hafnium zirconium titanium oxide HfZr₂TiO₈ (space group C222) by DFT-PBEsol (remark: without LO-TO splitting) => highest Γ-point phonon frequency 812 cm⁻¹
Si₂P₂O (space group Cmc2₁) by DFT-PBE => effective mass of electrons 0.46 m_e
lithium titanium molybdenum oxide Li₂TiMoO₆ (space group R3) by DFT-PBE (remark: without LO-TO splitting) => highest Γ-point phonon frequency 862 cm⁻¹
iron vanadium carbide FeV₂C₂ (space group Pnnm) by DFT-PBE => maximum local spin moment 1.000 μ_B
magnesium nickel oxide MgNi₃O₄ (space group R-3m) by PW91 => calculated band gap 0.99 eV
tungsten molybdenum oxide WMoO₆ (space group P4/n), -1.5% uniaxial deformation along [100] by DFT-PBE => calculated band gap 0.76 eV
gallium aluminum nitride GaAlN₂ (space group P3m1), biaxial ε∥ = -0.75%, (11-20) plane by HSE06@PBE => calculated band gap 4.06 eV
cadmium sulphide (CdS) (space group P6₃mc) by DFT-HSE06 => calculated smallest valence-to-conduction band gap at the same k-point 2.241 eV [experiment: CdS (sphalerite, F-43m): band gap 2.42 eV (298 K)]
Tl3SbS3 (space group R3m), +1.5% uniaxial strain along [11-20] by SevenNet-0 (machine-learned potential) => strain energy per atom 0.061 meV per atom, uniaxial stress (tension positive) 0.056 GPa
GeTiCSn (space group Pmm2), biaxial ε∥ = +0.5%, (001) plane by DFT-PBE => DOS within ~0.2 eV of EF 0.648 states/eV per atom, strain energy per atom 0.284 meV per atom, mean in-plane stress σ∥ (positive = tensile) 0.434 GPa
GeGa₂Sb₂Se₇ (space group P3m1) by DFT-PBE (remark: doubtful: it includes the strain energy of another functional's geometry) => E_f -0.30 eV/atom
GaAl (space group R-3m), +1.5% shear strain between [1-100] and [0001] by DFT-PBE => mean nearest-neighbour distance 2.914 Å, shortest Al–neighbor distance in the first coordination shell 2.914 Å, maximum first-shell bond length around aluminum 2.950 Å
strontium cobalt manganese oxide SrCoMn₃O₈ (space group R-3m) by DFT-r2SCAN => magnetic moment per atom 0.92 μB/atom
1T-hafnium diselenide (space group P-3m1), biaxial ε∥ = +3%, (0001) plane by PBE+D3(BJ) => lowest ω_opt(Γ) (< 0 if imaginary) 97.42 cm⁻¹
Si₆C₅Ge (space group Cm), biaxial ε∥ = -4.5%, (010) plane by DFT-PBEsol (remark: doubtful) => strain energy per atom 67.12 meV per atom
fcc gold by DFT-PBEsol => elastic tensor component C44 37.66 GPa [experiment: C44 42 GPa (cubic, single crystal, 296.5 K)]